DFT results

Compound  Symmetry  System  Theory  Remark  Result
amorphous InGaZnO4 of low density (5.53 g/cm³)  -  H atom (neighbours In at 1.80 Å (which has 4 O), In at 2.04 Å (3 O); nearest O at 2.82 and 2.86 Å) at an O vacancy holding one H (charge 0; as H on metal; the missing O was bonded to 4 In; nearest metals In at 2.2 Å, In at 2.3 Å, In at 2.6 Å, In at 2.7 Å and Ga at 3.6 Å)  r2SCAN  a learned potential made the glass; this form is never the stable one in HSE06  net s spin on the atom (in its PAW sphere) 0.006 electrons
amorphous gallium-zinc oxide (1:2 Ga:Zn)  -  O atom (bonded to 1 Ga and 3 Zn; 3.51 Å from the defect) at interstitial H (charge +1; as a hydroxyl; nearest metals Ga at 2.4 Å, Zn at 2.4 Å, Zn at 2.5 Å, Zn at 2.9 Å and Zn at 3.0 Å)  r2SCAN  not checked against measurements; a learned potential made the glass; includes a lasting rearrangement of the glass; without the cell's charged background, about 0.2 eV higher per unit of positive charge; with the core hole its sign may differ  initial-state O 1s binding-energy shift (relative to its element's mean in the defect-free film) 0.37 eV; initial-state O 1s binding-energy shift (relative to the same atom without the defect) 0.07 eV
orthorhombic Sb2S3  -  carbon in an interstitial position (C_i)  DD-RSH-CAM  a lower state may be missing; this method missed its lab check  transition level above valence band (+4/+2) 0.61 eV; transition level below conduction band (+4/+2) 1.20 eV; transition level above valence band (+2/-2) 0.97 eV; transition level below conduction band (+2/-2) 0.84 eV
4H-SiC  -  pair made of fluorine replacing carbon and vanadium replacing silicon, 4H polytype, charge +1, spin 3/2, on the hexagonal site of C and the quasi-cubic site of Si, about C1 symmetry, nucleus: Si with 4 C at 1.85 to 1.89 Å, 3.16 Å from the atom with the most spin  HSE06  this charge is never the stable one; a state with opposed spins is lower; the ground state is unsure; the isotropic part lacks core polarization  isotropic ²⁹Si hyperfine coupling a -10.6 MHz; axial ²⁹Si hyperfine coupling b (A∥ = a + 2b) -0.73 MHz
reaction Rh(hfac)(CO)2* → Rh(CO)2* + hfac* on Rh(111) precovered with 5.7 CO per nm²  -  1.57 nm² cell, hfac: hexafluoroacetylacetonate  rev-vdW-DF2  the barrier may be too high, as the path starts above the reactants' lowest state  Rh-O distance in the transition state (breaking bond) 2.82 Å; magnitude of the transition state's imaginary frequency (rigid slab) 58 cm-1; net Bader charge on the adsorbate in the transition state -1.09 e; zero-point correction to the forward barrier -0.03 eV
outward diffusive transport of boron at the stepped (10-15)-oriented Ru surface  -  1.0 × 10¹⁴ B atoms/cm², migration from the most favorable site 2.15–4.3 Å deep to the most favorable one no deeper than 2.15 Å  r2SCAN+rVV10 on rescaled rev-vdW-DF2 geometries  not checked against measurements; not the effective barrier, as the route passes a lower minimum that would trap the atom  energy of the saddle point relative to the starting site (without zero-point energy) 1.63 eV
bare C54-TiSi2(001)  -  Cl atom (bonded to Ti of the surface; one of 2 alike) of reacted MoCl5 (split into Cl3Mo (on Si and Ti) and 2 × Cl (on Ti)), coverage 0.64 per nm²  RPBE ΔSCF on r2SCAN+rVV10 geometries  not checked against measurements; the thin slab distorts; the surface is metastable, as it has a lower form; may be in another magnetic state; other products may be lower  core-level Cl 2p3/2 binding-energy shift (relative to Cl bonded to H in gaseous HCl, after adding the adsorbate-free surface's work function) -5.91 eV
amorphous In-Zn oxide (In:Zn = 1:1)  -  In atom (bonded to 5 O; to 6 O without the defect; 3.83 Å from the defect) at an O vacancy with one H 2.3 Å away (charge -1; as H on metal; the missing O was bonded to 1 In and 3 Zn; the metals nearest to the vacant site are In at 1.5 Å, Zn at 1.7 Å, Zn at 1.9 Å, Zn at 2.4 Å and Zn at 3.4 Å)  LAK on r2SCAN geometries  such values missed their lab check, which had only other elements; a learned potential made the glass; it may ionize in a larger cell; metals trap two of the electrons, and in HSE06 such forms are almost never as stable as charge +1  quadrupole coupling C_Q of ¹¹⁵In 166 MHz
Si  -  pair made of germanium at a substitutional site and selenium at a substitutional site (GeSi–SeSi), total spin moment of 1 μB in the +1 charge state and 0 μB in the 0 charge state  r2SCAN  this method missed its lab check  transition level above valence band (+1/0) 0.59 eV; transition level below conduction band (+1/0) 0.18 eV
amorphous In-Ga-Zn oxide (In:Ga:Zn = 2:3:1)  -  In atom (neighbours O at 2.07, 2.08, 2.23, 2.23, 2.29 and 2.32 Å; nearest metal Ga at 3.00 Å; 2.61 Å from the defect) at interstitial H (charge +1; as a hydroxyl; nearest metals Ga at 2.5 Å, In at 2.6 Å, In at 2.6 Å, In at 2.8 Å and Zn at 3.2 Å)  r2SCAN ΔSCF  not checked against measurements; a learned potential made the glass; includes a lasting rearrangement of the glass; without the cell's charged background, about 0.2 eV higher per unit of positive charge  core-level In 3d binding-energy shift (relative to its element's mean in the defect-free film) 0.10 eV
As substituting for W in free-standing monolayer 2H-WS2  -  -  rev-vdW-DF2  such values missed their lab check  transition level above valence band (-1/-2) 2.38 eV; transition level below conduction band (-1/-2) -0.51 eV; transition level relative to the vacuum level (-1/-2) -3.55 eV
hydroxylated (-111) surface of monoclinic HfO2 (2.3 terminal OH/nm², 2.3 bridging OH/nm², 2.3 H2O/nm²)  -  surface Hf atom (bonded to 6 O, and to O of the adsorbate; 1.9 Å below the adsorbate-free surface's top heavy atom) beside intact adsorbed HCOOH, adsorption density 0.76 nm⁻²  r2SCAN+rVV10  at best metastable, as a reacted form is lower  shortest bond length Hf-O 2.04 Å; longest bond length Hf-O 2.21 Å; bond length Hf-O (to the adsorbate) 2.22 Å
a-Si3N4 with F and NH in a rearranged structure, after HF adsorption at 6.9 per nm²  -  lateral cell area of 1.16 nm²  r2SCAN+rVV10  a rebuilt layer, which a real surface needn't reach; one patch of a glass that a learned potential made  mean Bader charge before the modification (lifted surface N bonded to 3 H of the added atoms) -2.39 e; mean Bader charge after the modification (lifted surface N bonded to 3 H of the added atoms) -1.08 e
Ni2Al3  P-3m1  interstitial chlorine diffusion, 1 bar Cl2 atmosphere, fastest transport direction, lying in the (001) plane, ideal dilute solution assumed, compound formation excluded  r2SCAN + harmonic transition-state theory  not checked against measurements; the lowest interstitial has a host atom off its site, which may take a high barrier to reach; in the undisturbed crystal it would dissolve less, bind to vacancies much more strongly and perhaps move faster; one hop wasn't confirmed by a DFT saddle, so a barrier may be higher; reaching this path from the most stable site may cost more  log10 of the permeability in atoms/(m s) (100 °C) -24.6; log10 of the permeability in atoms/(m s) (400 °C) -5.6; log10 of the permeability in atoms/(m s) (800 °C) 3.2
(100) HfF4 surface  -  reaction Hf(OH)* + F* + H2O(g) → Hf(OH)2* + HF(g) at a top Hf atom (originally bonded to 6 F), lateral cell area of 1.52 nm²  r2SCAN+rVV10  not checked against measurements  reaction energy of the ligand's uptake 0.29 eV
Cu2Al3  P-3m1  free-standing 2.91 nm thick (10-10) film, 25 atomic planes, both outermost planes Al, [1-210] transport at 300 K, from projections onto atom-centered spheres  r2SCAN  -  share of the ballistic conductance (layer 7 from the top, Al) 1.0 %; share of the ballistic conductance (layer 8 from the top, Al/Cu) 4.7 %; share of the ballistic conductance (layer 9 from the top, Al/Cu) 4.8 %; share of the ballistic conductance (layer 10 from the top, Al) 1.1 %; share of the ballistic conductance (layer 11 from the top, Al/Cu) 4.8 %; share of the ballistic conductance (layer 12 from the top, Al/Cu) 4.8 %